Computed values

Li2NiCrO4 (P2/m) by r²SCAN+U => volumetric mass density 4.55 g/cc, energy above the convex hull of competing phases 30 meV/atom, total density of states (TDOS) at E_F 0.31 per eV per atom
CdSn2Br6 (R-3m) by r²SCAN+rVV10 => volumetric mass density 4.80 g/cc, energy above the convex hull of competing phases 48 meV/atom, atomization energy per atom 2.76 eV/atom
ThCoSi (I41md) by PBEsol => cell volume per atom 18.6 Å3/atom
NaLiSnTeO6 (R3) by r2SCAN => conduction-band effective mass 0.46 m0